Compound & Symmetry & System & Method & Mean density of states in a window of roughly ±0.4 eV centred on EF [states/eV per atom] \\
\hline
Si4Ti5 & P4_12_12, no. 92 & Al_Si center (site 2 of 2), site fraction 1/16 & r²SCAN+D3(BJ)-ATM+SOC & 0.623 \\
Y2ScGa6 & P-31m & - & HSE12 & 0.336 \\